We ran r2SCAN on Mg2CaSr3 [P4/mmm] and found that its resistivity × MFP, worst axis is 20.6 ×10⁻¹⁶ Ω m². When LaCu2InSn [P4/nmm] is calculated with r2SCAN, the L* is 75, the color coordinate a* is 0.00, the b* value is 3 and the CIELAB chroma C* is 3.